Computed values

LiFeAsO4 (lithium iron arsenate) in C222_1 | r2SCAN+U | E_f: -1.75 eV per atom